1. gaseous CoCp(PMe3), name: (cyclopentadienyl)(trimethylphosphine)cobalt: ωB97M-V//ωB97X-D3(BJ) Co 3d share of the orbital emptied by vertical ionization 93 %, C 2p share of the orbital emptied by vertical ionization 5 %, root-mean-square radius of the orbital emptied by vertical ionization 0.9 Å